First-principles data

SiMe3Cl adsorbed on Ge(110), with one H on each top Ge atom, coverage 0.74 per nm², intact by r²SCAN+rVV10 -> closest nonbonded contact between adsorbate H and surface Ge 3.25 Å